Computed values

ωB97M-V//ωB97X-D3(BJ) run on the gas-phase ion-pair formation e⁻ + BMe2(AsH3) → BMe2⁻ + AsH3⁺ + e⁻ (remark: not checked against measurements; the neutral has a lower form) finished: thermochemical threshold energy at 0 K = 10.08 eV
r2SCAN-D4//ωB97X-D3(BJ) run on gas-phase dissociative ionization e⁻ + SiCl(OMe)3 → SiCl(OMe)2 + OCH3⁺ (rearranged) + 2 e⁻ (remark: not checked against measurements) finished: thermochemical threshold energy at 0 K = 12.32 eV
B2GP-PLYP-D3(BJ)//ωB97X-D3(BJ) run on gas-phase dissociative ionization e⁻ + CH2FCH=CH2 → C2H3 + CH2F⁺ + 2 e⁻, parent molecule: 3-fluoropropene (remark: this method's mean absolute error is over its lab check's limit) finished: thermochemical threshold energy at 0 K = 13.28 eV
ωB97M-V//ωB97X-D3(BJ) run on TiO⁻ formation by electron attachment to gas-phase TiOF with loss of a neutral fluorine atom (remark: not checked against measurements) finished: thermochemical threshold energy at 0 K = 4.72 eV
PBE0-D3(BJ)//ωB97X-D3(BJ) run on the gas-phase ion-pair formation e⁻ + HfCp2Cl → HfCp2⁺ + Cl⁻ + e⁻ (remark: not checked against measurements) finished: thermochemical threshold energy at 0 K = 7.15 eV
ωB97M-V//ωB97X-D3(BJ) run on gas-phase dissociative ionization e⁻ + SiCl2(NEtMe) → SiCl(NEtMe)⁺ + Cl + 2 e⁻ (remark: not checked against measurements) finished: thermochemical threshold energy at 0 K = 11.06 eV
B2GP-PLYP-D3(BJ)//ωB97X-D3(BJ) run on gas-phase ion-pair formation e⁻ + InH2Ph → InHPh⁺ + H⁻ + e⁻ (remark: not checked against measurements) finished: thermochemical threshold energy at 0 K = 8.52 eV
r2SCAN-D4//ωB97X-D3(BJ) run on gas-phase dissociative electron attachment e⁻ + Ti(NMe2)2(OH) → Ti(NMe2)2⁻ + OH (remark: not checked against measurements) finished: thermochemical threshold energy at 0 K = 4.99 eV
PBE0-D3(BJ)//ωB97X-D3(BJ) run on dipolar dissociation (DD) channel e⁻ + P(OH)3 → [OH]⁻ + [P(OH)2]⁺ + e⁻ (gas phase) (remark: not checked against measurements) finished: thermochemical threshold energy at 0 K = 10.00 eV
PBE0-D3(BJ)//ωB97X-D3(BJ) run on gas-phase dissociative ionization e⁻ + MeC≡CMe → CH3CC⁺ (rearranged) + CH3 + 2 e⁻, parent molecule: 2-butyne finished: thermochemical threshold energy at 0 K = 14.06 eV
r2SCAN-D4//ωB97X-D3(BJ) run on gas-phase electron-impact dissociative ionization SnFCl3 + e⁻ → F⁺ + SnCl3 + 2e⁻ (remark: not checked against measurements) finished: thermochemical threshold energy at 0 K = 22.05 eV
B2GP-PLYP-D3(BJ)//ωB97X-D3(BJ) run on dissociative ionization of gas-phase SiHFBrI by electron impact to give SiHFBr⁺ + I + 2e⁻ (remark: not checked against measurements) finished: thermochemical threshold energy at 0 K = 11.07 eV
B2GP-PLYP-D3(BJ)//ωB97X-D3(BJ) run on gas-phase ion-pair formation e⁻ + Hf(MeCp)(NMe2)2 → Hf(MeCp)(NMe2)⁺ (rearranged) + NMe2⁻ + e⁻ (remark: not checked against measurements) finished: thermochemical threshold energy at 0 K = 8.90 eV
B2GP-PLYP-D3(BJ)//ωB97X-D3(BJ) run on gas-phase dissociative electron attachment e⁻ + n-C6H14 → nBu⁻ + C2H5, parent molecule: hexane (remark: not checked against measurements) finished: thermochemical threshold energy at 0 K = 3.73 eV
B2GP-PLYP-D3(BJ)//ωB97X-D3(BJ) run on the gas-phase dissociative electron attachment e⁻ + EtCOOH → CH3CHC(O)OH + H⁻, parent molecule: propionic acid (remark: not checked against measurements) finished: thermochemical threshold energy at 0 K = 3.36 eV
r2SCAN-D4//ωB97X-D3(BJ) run on gas-phase dissociative electron attachment e⁻ + InH2Et → InH2⁻ + C2H5 (remark: not checked against measurements) finished: thermochemical threshold energy at 0 K = 0.90 eV
PBE0-D3(BJ)//ωB97X-D3(BJ) run on gas-phase dissociative electron attachment e⁻ + CrO2H(OiPr) → Cr(O)H(OiPr)⁻ + O (remark: not checked against measurements; the double hybrid and the other functionals disagree) finished: thermochemical threshold energy at 0 K = 2.76 eV
B2GP-PLYP-D3(BJ)//ωB97X-D3(BJ) run on ion-pair process e⁻ + SiF3(OSiH3)(g) → SiF3⁻(g) + SiH3O⁺(g, rearranged) + e⁻ (remark: not checked against measurements) finished: thermochemical threshold energy at 0 K = 10.01 eV
ωB97M-V//ωB97X-D3(BJ) run on gas-phase dissociative ionization e⁻ + BCl(NEt2) → BCl⁺ + NEt2 + 2 e⁻ (remark: not checked against measurements) finished: thermochemical threshold energy at 0 K = 13.46 eV
r2SCAN-D4//ωB97X-D3(BJ) run on gas-phase dissociative ionization e⁻ + Al(iPr)3 → Al(iPr)2⁺ + iPr + 2 e⁻ (remark: not checked against measurements) finished: thermochemical threshold energy at 0 K = 8.72 eV
B2GP-PLYP-D3(BJ)//ωB97X-D3(BJ) run on CHF2⁺ + CF3CHF + 2e⁻ fragmentation channel of gas-phase CF3CHFCHF2 under electron impact, parent molecule: 1,1,1,2,3,3-hexafluoropropane (remark: this method's mean absolute error is over its lab check's limit) finished: thermochemical threshold energy at 0 K = 12.49 eV
ωB97M-V//ωB97X-D3(BJ) run on the gas-phase ion-pair formation e⁻ + GaEtCl → GaEt⁺ + Cl⁻ + e⁻ (remark: not checked against measurements) finished: thermochemical threshold energy at 0 K = 6.78 eV
B2GP-PLYP-D3(BJ)//ωB97X-D3(BJ) run on gas-phase electron-impact dissociative ionization InF3(C2H4) + e⁻ → F⁺ + InF2(C2H4) + 2e⁻ (remark: not checked against measurements) finished: thermochemical threshold energy at 0 K = 22.00 eV
B2GP-PLYP-D3(BJ)//ωB97X-D3(BJ) run on gas-phase dissociative electron attachment e⁻ + InMe(vinyl) → InMe + C2H3⁻ (remark: not checked against measurements) finished: thermochemical threshold energy at 0 K = 0.81 eV